{"formula": "UB2O6", "sg": "C2/c", "case": "at 300 K", "xc": "r²SCAN+rVV10", "percentage share of four-phonon interactions in the scattering of heat-conducting phonons": 9, "tunnelling contribution as a percentage of thermal conductivity": 6}
{"formula": "Sr6(BP4O16)(PO4)", "sg": "I-4c2", "case": "at 300 K", "xc": "DFT-r2SCAN", "percentage share of four-phonon interactions in the scattering of heat-conducting phonons": 20}
{"formula": "GaPO3S", "sg": "P1", "case": "at 300 K", "xc": "DFT-r2SCAN", "percentage share of four-phonon interactions in the scattering of heat-conducting phonons": 10, "tunnelling contribution as a percentage of thermal conductivity": 1}